SiO2(101) surface (α-cristobalite) bearing 4.9 OH/nm² as single silanols, reaction O-Mn(EtCp)* + H2O → O-Mn(OH)* + EtCpH (co-reactant's ligand exchange; following O-H* + Mn(EtCp)2 → O-Mn(EtCp)* + EtCpH; the grafted Mn is bonded to one O and one OH of the surface), A = 1.63 nm² per surface cell by transition-state theory on RPBE//r²SCAN+rVV10 (remark: r2SCAN+rVV10 missed its lab check on barriers) → log10 of the rate of crossing the barrier in s⁻¹ (from the gas at 1 Torr, per free site, 100 °C) 0.2, log10 of the rate of crossing the barrier in s⁻¹ (from the gas at 1 Torr, per free site, 200 °C) 0.5, log10 of the rate of crossing the barrier in s⁻¹ (from the gas at 1 Torr, per free site, 300 °C) 0.7, log10 of the rate of crossing the barrier in s⁻¹ (from the gas at 1 Torr, per free site, 400 °C) 0.9, log10 of the rate constant of crossing the barrier in s⁻¹ (from the adsorbed state, 100 °C) 8.9
hydroxylated m-ZrO2(-111), OH_br density = 4.5 nm⁻² (br = bridging), reaction O-H* + TaCl5 → O-TaCl4* + HCl (first ligand exchange), A = 1.33 nm² per surface cell by RPBE//r²SCAN+rVV10 (remark: r2SCAN+rVV10 missed its lab check on barriers; a more strongly bound state lies off this path; the saddle covers only part of the step) → activation barrier (from the adsorbed state) 0.72 eV
reaction SiH2I2* → SiH2I* + I* on Ru/Si-terminated CsCl-type RuSi(110) precovered with 14.4 Si per nm², in-plane cell area 0.97 nm² by optB88-vdW//rev-vdW-DF2 (remark: not checked against measurements; the surface itself rearranges) → reaction energy (each species adsorbed separately) -0.82 eV
(0001) face of 4H-SiC fully covered with OH, one on each surface Si atom, ordered monolayer of the silanetriol C11H26O4Si (O-H* + R-Si(OH)3 → O-Si(OH)2R* + H2O, R = 11-hydroxyundecyl), 4.88 molecules/nm², 2 per cell by rev-vdW-DF2 (remark: on the hexagonally stacked one of this polytype's two terraces; the silanes aren't cross-linked) → number of gauche bonds in the tails 0 per cell, mean number of bonds to the surface 1 per molecule, mean bond length from the molecule's Si to the surface's O 1.67 Å
Zr diffusion along the Cu(111)/β-Si3N4(0001) coincidence interface, 9:1 supercell match, relative rotation 0°, with the strain (-0.3% and -0.3%) applied to Si3N4 by GGA-PBEsol (remark: the same calculation in r2SCAN missed its lab check; an idealized interface; may depend on the cell's width) → energy of the pair of substitutional Zr and a vacancy on Cu sites above the most stable state of Zr there 0.00 eV
HCHO* on O-precovered Ru(0001), 11.8 O nm⁻², in-plane cell area 1.02 nm² by RPBE//rev-vdW-DF2 (remark: the same calculation in rev-vdW-DF2 missed its lab check on clean surfaces) → adsorption energy (negative if bound) 0.46 eV, change in adsorption energy from the clean surface (positive if weaker) 1.04 eV
Ni at the Rh(111)/Ti(0001) coincidence interface, one impurity atom per 1.00 nm², near-coincidence match of 16:13 surface cells, in-plane rotation 13.9°, misfit accommodated by straining the titanium 1.6% and 1.6% by r²SCAN (remark: not checked against measurements; an idealized interface, with no sites tried inside the Ti; a lower structure may exist; the conductor would break within itself first) → free-surface segregation energy from a substitutional site in bulk Rh (negative if bound) (solute on the Rh fracture surface) -0.20 eV
amorphous mixed oxide of indium, gallium and zinc in the atomic proportions 2:3:1, In atom (bonded to 5 O and 1 H; to 6 O without the defect; 2.31 Å from the defect) at an O vacancy holding one H (charge +1; as H on metal; the missing O was bonded to 2 In and 2 Ga; nearest metals Ga at 1.9 Å, Ga at 2.4 Å, In at 2.4 Å, In at 2.8 Å and In at 3.4 Å) by HSE06 on r²SCAN geometries (remark: such values missed their lab check, which had only other elements; a learned potential made the glass) → quadrupole coupling C_Q of ¹¹⁵In 162 MHz